MACE-MPA-0 (machine-learned potential) gives Na2SrGeS4 (space group I-42m) (+1.5% axial strain in the [001] direction) an energy relative to the unstrained structure of 0.806 meV/atom and a uniaxial stress (tension positive) of 0.696 GPa.
PET-OMAD-S (machine-learned potential) predicts that CuCoTiO4 (space group Imma) (-1% equibiaxial strain in (001)) has an energy relative to the unstrained structure of 1.393 meV/atom and an average in-plane stress (σxx + σyy)/2 (tensile > 0) of -2.252 GPa.
CHGNet 0.3.0 (machine-learned potential) predicts that an atomically thin sheet of SnSSe (uniaxial strain of +1.5% in the sheet plane, transverse to the shortest primitive vector) has an energy relative to the unstrained structure of 0.506 meV/atom and an in-plane uniaxial stress (+ tensile, − compressive) of 0.266 N/m.
SevenNet-l3i5 (machine-learned potential) gives MnFe2Ni2 (space group I4mm) (+1% axial strain in the [001] direction) an energy relative to the unstrained structure of 0.491 meV/atom and a uniaxial stress (tension positive) of 1.588 GPa.
GFN1-xTB (tight binding) predicts that RuCo2NiSi8 (space group P2/m) (under biaxial strain of +1% in the (001) plane, other dimensions fixed) has an energy relative to the unstrained structure of 2.835 meV/atom and an average in-plane stress (σxx + σyy)/2 (tensile > 0) of 2.914 GPa.
PET-OMat-S (machine-learned potential) gives Ni2In3 (space group P-3m1) (+2% equibiaxial strain in (0001)) an energy relative to the unstrained structure of 7.728 meV/atom and an average in-plane stress (σxx + σyy)/2 (tensile > 0) of 3.294 GPa.
SevenNet-l3i5 (machine-learned potential) predicts that PdNi3Si4 (space group Pm) (+1.2% axial strain in the [001] direction) has an energy relative to the unstrained structure of 0.481 meV/atom and a uniaxial stress (tension positive) of 1.019 GPa.
PBE+D3(BJ) predicts that MgAl2SnO6 (space group P-3m1) (-3% biaxial strain in the (0001) plane, other dimensions held) has an energy relative to the unstrained structure of 27.40 meV/atom and an average in-plane stress (σxx + σyy)/2 (tensile > 0) of -13.40 GPa.
LAK predicts that KNbO3 (space group Pm-3m) (+1.5% biaxial strain in the (001) plane) has an energy relative to the unstrained structure of 7.224 meV/atom and an average in-plane stress (σxx + σyy)/2 (tensile > 0) of 6.176 GPa.
PET-OMAD-S (machine-learned potential) predicts that In2VPO8 (space group Amm2) (+1.2% equibiaxial strain in (001)) has an energy relative to the unstrained structure of 2.294 meV/atom and an average in-plane stress (σxx + σyy)/2 (tensile > 0) of 2.336 GPa.
PET-OMAD-S (machine-learned potential) gives Ba4Hf2ZrTiO12 (space group I4mm) (-0.5% axial strain in the [100] direction) (remark: doubtful) an energy relative to the unstrained structure of 0.314 meV/atom and a uniaxial stress (tension positive) of -1.393 GPa.
PET-OMAD-S (machine-learned potential) gives HfZr3C3N (space group R3m) (under biaxial strain of +2.4% in the (0001) plane, other dimensions fixed) an energy relative to the unstrained structure of 22.74 meV/atom and an average in-plane stress (σxx + σyy)/2 (tensile > 0) of 11.67 GPa.
PET-OMAD-S+D3(BJ) (machine-learned potential) predicts that Al4N3F3 (space group C2) (+2% equibiaxial strain in (001)) has an energy relative to the unstrained structure of 8.002 meV/atom and an average in-plane stress (σxx + σyy)/2 (tensile > 0) of 6.433 GPa.
PET-OMat-S (machine-learned potential) predicts that Al3In (space group I4/mmm) (+2% biaxial strain in the (001) plane, other dimensions held) has an energy relative to the unstrained structure of 5.932 meV/atom and an average in-plane stress (σxx + σyy)/2 (tensile > 0) of 2.214 GPa.
TPSS gives zinc-blende aluminum phosphide (-1.2% equibiaxial strain in (110)) an energy relative to the unstrained structure of 3.373 meV/atom and an average in-plane stress (σxx + σyy)/2 (tensile > 0) of -2.167 GPa.
DFT (r2SCAN) gives Pb8S7Se (space group P2/m) (under biaxial strain of +1.5% in the (001) plane, other dimensions fixed) an energy relative to the unstrained structure of 4.528 meV/atom and an average in-plane stress (σxx + σyy)/2 (tensile > 0) of 1.803 GPa.